Computed values

With optB88-vdW, we obtain for AsO [P-1] a near-Fermi-level density of states (DOS, window half-width ≈ 0.4 eV) of 0.132 states/eV per atom.

Calculations on a neutral Pt vacancy defect (VPt) (13-fold site) in Ge1 Pd1 Pt2 [Fmmm, no. 69] (32-atom cell) with v2-sregTM yield a near-Fermi-level density of states (DOS, window half-width ≈ 0.4 eV) of 0.389 states/eV per atom.

With optB88-vdW, we obtain for Bi1 Cu6 Sb1 Se8 [Amm2, no. 38] a near-Fermi-level density of states (DOS, window half-width ≈ 0.4 eV) of 0.568 states/eV per atom.

With r²SCAN, we obtain for In substituting for Pd in Zr2Pd2Cu2GaAl [P-4m2] (25% In) a near-Fermi-level density of states (DOS, window half-width ≈ 0.4 eV) of 0.313 states/eV per atom.